According to DFT-PBE, Al1 In1 O3 [R32] (-1.2% (10-10) biaxial strain) has a c-axis length of 13.61 Å, a ρ of 5.861 g/cm³, an average nearest-neighbor distance of 1.976 Å, a d<sub>min</sub>(Al–first shell) of 1.920 Å, a maximum first-shell bond length around aluminum of 2.007 Å and a lattice strain perpendicular to the (10-10) planes of 1.015 %.